First-principles data

At the PBEsol level, neutral V(Mg) (next to 2 Bi and 10 Mg) in BiMnMg14 (space group P-6m2, #187) (32-atom cell) shows a density of electronic states g(E) within roughly 0.4 eV on either side of the Fermi level of 0.490 states/eV per atom, a spin polarization P close to the Fermi level of -15.89 %, a total spin magnetic moment of the cell of 6.775 Bohr magnetons and a maximum spin magnetic moment on a single atom of 3.792 Bohr magnetons.
At the vdW-DF-cx level, neutral Ge(Cu) in CuCoCaGe2 (space group I-4m2, #119) (25-atom cell) shows a density of electronic states g(E) within roughly 0.4 eV on either side of the Fermi level of 0.670 states/eV per atom, a spin polarization P close to the Fermi level of -4.11 % and a maximum spin magnetic moment on a single atom of 0.241 Bohr magnetons.